1. undoped tetragonal ZrO2 (P42/nmc) with charge-uncompensated vacancies on 1.56% of O sites, relaxed lattice, Zr32O63 simulation cell: DFT (PBEsol) (remark: not checked against measurements) mean high-frequency relative permittivity 5.83
2. Ru(0001) slab with H adatoms in threefold fcc sites at full monolayer coverage, Zr atom (bonded to 4 N, and to 3 Ru of the surface) of intact adsorbed Zr(NMe2)4, surface concentration Γ = 0.99 nm⁻²: RPBE ΔSCF on r2SCAN+rVV10 geometries (remark: its lab check passed, but had no case like this; partly dissociated, with a bond stretched by over 18%; its calibration, in a metal, may not carry over; a bond of the surface opens; less sure for a transition metal in a compound) BE(Zr 3d5/2) relative to the Fermi edge with single-line experimental calibration 180.19 eV
3. Σ51 (551)[1-10] symmetric tilt grain boundary in rock-salt HfN: r2SCAN meta-GGA (remark: a lower structure may exist) largest interstitial site radius, taken to the nearest atomic centre rather than the atom's surface 2.25 Å
4. tetragonal lutetium nickel germanide (LuNi2Ge2) [I4/mmm]: DFT (PBEsol) (remark: not checked against measurements) SF, summed over both spins 29.3 Å⁻², ⟨vF⟩ 5.28 ×10⁵ m/s, Fermi-level DOS per atom 0.644 states/(eV atom)
5. substrate-free film with 3 layers of cations cut parallel to (010) from a theta-phase Al2O3 crystal (C2/m), indices in the a, b, c = 11.8, 2.9, 5.6 Å setting, adsorbate-free: r2SCAN+rVV10 (remark: not checked against measurements; the film left that phase as it relaxed, and what it became depends on the search) excess stress per surface in the direction of the 5.61 Å cell edge (positive values tensile) 1.72 N/m, half the slab's total excess 2D stress perpendicular to the 5.61 Å lattice vector (tensile positive) 3.18 N/m, magnitude of the excess shear stress per face along the 5.61 Å cell edge 0.77 N/m
6. cubic Cu [Fm-3m], V on Cu's site at the intrinsic stacking fault on (111): r2SCAN meta-GGA local magnetic moment on V in the site adjacent to the fault plane 2.08 μ_B, local magnetic moment on V in the bulk-like region away from the fault 2.01 μ_B
7. clean W(110), reaction [CH3S]* + Hf(NMe2)4 → NMe2* + [CH3S]Hf(NMe2)3 (Hf(NMe2)4 = tetrakis(dimethylamido)hafnium) at a full inhibitor layer of methanethiol (bound by MeSH → CH3S* + ½ H2; 8.1 per nm²), less one molecule per cell,, surface cell area 1.48 nm², p = 10 Pa: transition-state theory on rev-vdW-DF2//r2SCAN+rVV10 (remark: not checked against measurements; an inhibitor lifts off the surface, over an unknown barrier; from a constrained structure, not a true saddle; the final products' energy is unknown; the reference layer relaxed to a lower form; with estimated vibrations) log10 of the net turnover frequency in s⁻¹ at 150 °C, neglecting competing reactions -39.4, log10 of the net turnover frequency in s⁻¹ at 250 °C, neglecting competing reactions -33.2, log10 of the net turnover frequency in s⁻¹ at 350 °C, neglecting competing reactions -28.9
8. gas-phase reaction GeMe3(OiPr) → GeHMe3 + Me2CO: transition-state theory on ωB97M-V//PBE0-D3(BJ) (remark: not checked against measurements) log10[k∞(200 °C)/s⁻¹] -15.0, log10[k∞(300 °C)/s⁻¹] -10.1, log10[k∞(400 °C)/s⁻¹] -6.7
9. Si(OEt)4 adsorbed on bare NiAl(110), intact molecule, surface coverage 1.08 nm^-2: r2SCAN+rVV10 (remark: partly dissociated, with a bond stretched by over 18%) adsorption-induced deformation energy of the surface 0.37 eV, adsorbate distortion energy 5.47 eV, interaction energy (E_int) of the distorted fragments, adsorbate and surface -7.34 eV, non-local van der Waals contribution to the adsorption energy -0.95 eV
10. product complex of the gas-phase reaction MoH2Cp2 + Si(NH2)4 → MoH(NH2)Cp2 + SiH(NH2)3, singlet; second reactant: a molecular model of an amino group; surface modeled: silicon nitride: ωB97M-V//ωB97X-D3(BJ) (remark: not checked against measurements) enthalpy at 298 K with respect to the infinitely separated reactants 112.7 kJ/mol
11. monocation [Hg(C5H7O2)(H2O)2]⁺ in water solution, T-shaped, singlet, ligand bound by 1 C; ligand, in any protonation state: acetylacetonate: B3LYP-D4/C-PCM with 12 explicit outer waters average distance from mercury to the carbon donor atoms of the ligand 2.125 Å, average Hg–O distance to the coordinated water molecules 2.406 Å, number of H-bonds donated by the solute to the outer waters 3, no. of H-bonds accepted from outer H₂O 4
12. SiCl2CH3* → SiClCH3* + Cl* on the Si-terminated Mo3Si(110) surface: rev-vdW-DF2 transition-state Si–Cl bond length for the bond being broken 2.45 Å, ν_imag of the transition state (magnitude, slab frozen) 32 cm^-1, Bader charge on the adsorbate in the transition state (net) -0.60 e, zero-point energy correction to the forward activation energy -0.02 eV
13. monoclinic HfO2, point defect Mo_i, spin state with total moment 1 μB for defect charge +5 and 2 μB for defect charge +4: HISS (remark: the spin is unsure; an unsure charge correction; such values missed their lab check) vertical transition energy for radiative electron capture, initial charge state +5 3.93 eV, vertical photoionisation energy for electron release from charge state +4 6.01 eV
14. HCO* → CO* + H* on Al/Sc-terminated Al3Sc(111): optB88-vdW//rev-vdW-DF2 (remark: the same calculation in rev-vdW-DF2 missed its lab check) activation energy from the adsorbed reactant 0.97 eV
15. thermal atomic layer deposition of rhodium on Rh(211) from cyclopentadienylbis(ethylene)rhodium(I) with NH3 as the co-reactant, doses: 10 Pa for 2 s then 100 Pa for 10 s, with 5 s purges: a mean-field microkinetic model on optB88-vdW//rev-vdW-DF2 (worse than guessing on published processes) (remark: this model missed its lab check; every site acts as a step edge in the model; the precursor already loosens a ligand as it lands; the model has no sink for the precursor's carbon, so any that stays limits growth; no growth of Rh, with solid C favoured; that may be false, as this functional puts deposition too far uphill; not yet steady) net Rh loading per cycle at T = 200 °C 0.00 atoms/nm²
16. reaction O2* → 2 O* on Si-terminated hexagonal MoSi2(10-11): optB88-vdW//rev-vdW-DF2 (remark: the same calculation in rev-vdW-DF2 missed its lab check; it probably has a faster way to split) activation energy from the adsorbed reactant 0.00 eV, transition-state energy relative to the gas-phase reactant -2.92 eV